crystal; symmetry; method; volume [Å³ per atom]
BaYCuSe3; P2_1/m; r2SCAN+rVV10; 27
Ni5Zn2AlB2; P4/mbm; DFT-r2SCAN; 10
ScTiRuRh; P4mm; DFT-r2SCAN; 15
K2HgI3Br; Ama2; r2SCAN+rVV10; 39
Ag3ReCl7; Cm; r2SCAN+rVV10; 24
K2SnTa6Br18; R-3; r2SCAN+rVV10; 27
FrAlF4·2H2O; C2/c; DFT-r2SCAN; 12
Ba2Pd3Ga4Ge; P-4m2; DFT-r2SCAN; 22
CsHgNpS3; Cmcm; r2SCAN+rVV10; 29
Ca3Mg2Rh; C2/c; DFT-r2SCAN; 27
Y3Rh2In3; P-62m; DFT-r2SCAN; 23
CaEuTi2N4; Pmm2; DFT-r2SCAN; 14